{"formula": "beryllium zinc selenide BeZn3Se4", "sg": "R3m", "xc": "HISS", "computed bandgap energy [eV]": 3.2}
{"formula": "lanthanum nickel ruthenium germanide LaNiRuGe2", "sg": "I-4m2", "case": "(100) slab, 10.2 Å film", "xc": "optB88-vdW", "computed bandgap energy [eV]": 0.0}
{"formula": "ordered Ta0.5Nb0.5N", "sg": "P-62m", "case": "(10-10) slab, 5.9 Å film", "xc": "HSE06 hybrid DFT", "computed bandgap energy [eV]": 0.0}
{"formula": "MnP-type RhSb", "case": "(001) slab, 15.8 Å film", "xc": "HSEsol", "computed bandgap energy [eV]": 0.0}
{"formula": "ordered In0.75Ga0.25Te", "sg": "R-3m", "case": "(11-20) slab, 8.6 Å film", "xc": "DFT (PBEsol)", "computed bandgap energy [eV]": 0.0}
{"formula": "intermetallic Fe3Pt2Ni", "sg": "C2/m", "case": "(010) slab, 7.9 Å film", "xc": "HSE12s", "computed bandgap energy [eV]": 0.0}
{"formula": "RhInBi", "sg": "F-43m", "xc": "SG4", "computed bandgap energy [eV]": 0.0}
{"formula": "CaTiSb2", "sg": "R3m", "xc": "DFT (PBEsol)", "computed bandgap energy [eV]": 0.0}
{"formula": "intermetallic Hf5VAg4", "sg": "Cmmm", "xc": "HSE06 hybrid DFT", "computed bandgap energy [eV]": 0.0}
{"formula": "intermetallic TaCo2Al5", "sg": "I4/mmm", "xc": "HSE06 hybrid DFT", "computed bandgap energy [eV]": 0.0}
{"formula": "mercury selenide HgSe", "sg": "Pmn21", "case": "(100) slab, 9.8 Å film", "xc": "HSE06 hybrid DFT", "computed bandgap energy [eV]": 0.8, "expt.": "bulk HgSe (F-43m): band gap = 0.0 eV (zero-gap material)"}
{"formula": "intermetallic ScZr2Zn6", "case": "(10-10) slab, about 13 Å thick ({11-20} on the underlying hexagonal axes)", "xc": "r2SCAN meta-GGA", "computed bandgap energy [eV]": 0.0}
{"formula": "AgOF", "sg": "C2/m", "case": "(010) slab, 9.6 Å film", "xc": "r2SCAN meta-GGA", "computed bandgap energy [eV]": 0.3}
{"formula": "intermetallic ZnAl", "sg": "P4/nmm", "case": "(100) slab, 7.0 Å film", "xc": "HSE06 hybrid DFT", "computed bandgap energy [eV]": 0.0}
{"formula": "scandium zirconium oxide Sc2ZrO", "sg": "Cmmm", "case": "(100) slab, 4.8 Å film", "xc": "HSE06 hybrid DFT", "computed bandgap energy [eV]": 0.0}
{"formula": "calcium magnesium oxide CaMgO2", "case": "(010) slab, about 9 Å thick, with Zn for the outermost Mg", "xc": "DFT (PBEsol)", "computed bandgap energy [eV]": 2.5}
{"formula": "LiTiSi2O6", "sg": "C2/c", "case": "(001) surface, 5.0 Å film", "xc": "HSE06 hybrid DFT", "computed bandgap energy [eV]": 2.2}
{"formula": "CdZn3Te4", "sg": "R3m", "case": "(11-20) surface, 10.9 Å film", "xc": "HSE06 hybrid DFT", "computed bandgap energy [eV]": 2.4}
{"formula": "intermetallic Ag4In5", "sg": "C2/m", "case": "(100) slab, 15.0 Å film", "xc": "HSE06 hybrid DFT", "computed bandgap energy [eV]": 0.0}
{"formula": "titanium niobium silicide Ti2NbSi6", "sg": "C222", "xc": "DFT (PBEsol)", "computed bandgap energy [eV]": 0.0}
{"formula": "strontium silver aluminum silicide SrAgAl2Si", "sg": "Imm2", "xc": "DFT-LDA", "computed bandgap energy [eV]": 0.0}
{"formula": "ZrNi2Ga", "case": "(110) film, about 8 Å thick, with Al for the outermost Ga", "xc": "HSE06 hybrid DFT", "computed bandgap energy [eV]": 0.0}
{"formula": "intermetallic Mn2PtNi9", "sg": "P-3m1", "case": "(0001) slab, 6.1 Å film", "xc": "DFT (PBEsol)", "computed bandgap energy [eV]": 0.0}
{"formula": "niobium vanadium boride NbVB", "sg": "I4/mmm", "case": "(001) slab, 13.0 Å film", "xc": "HSE06 hybrid DFT", "computed bandgap energy [eV]": 0.0}
{"formula": "intermetallic AgZn4", "sg": "Immm", "xc": "OFR2", "computed bandgap energy [eV]": 0.0}
{"formula": "CuC3NH4I", "sg": "P-1", "case": "two-dimensional crystal, 2 layers", "xc": "HISS", "computed bandgap energy [eV]": 2.4}
{"formula": "intermetallic ScPdGa", "sg": "P-6m2", "case": "(11-20) slab, 13.1 Å film", "xc": "r2SCAN-L", "computed bandgap energy [eV]": 0.0}
{"formula": "intermetallic Ir3Rh", "sg": "Pm-3m", "xc": "HSE03", "computed bandgap energy [eV]": 0.0}
{"formula": "indium tin selenide InSn3Se4", "sg": "P4/mmm", "case": "(110) slab, 14.8 Å film", "xc": "HSE03", "computed bandgap energy [eV]": 0.0}
{"formula": "rubidium sodium rhodium chloride Rb2NaRhCl6", "sg": "P-3m1", "xc": "HSE06 hybrid DFT", "computed bandgap energy [eV]": 3.6}
{"formula": "intermetallic Cr4Al5", "sg": "I4/mmm", "xc": "r2SCAN meta-GGA", "computed bandgap energy [eV]": 0.0}
{"formula": "intermetallic Y4RuPt3", "sg": "P4/mmm", "case": "(110) slab, 12.1 Å film", "xc": "HSE06 hybrid DFT", "computed bandgap energy [eV]": 0.0}